First-principles data

| compound | symmetry | method | average DOS within approximately ±0.4 eV of the Fermi level [states/eV per atom] | spin polarization near EF [%] | largest single-site spin moment (m_max) [μB] |
|---|---|---|---|---|---|
| DyAsO4 | I41/amd | SOGGA | 0.950 | -100 | 4.852 |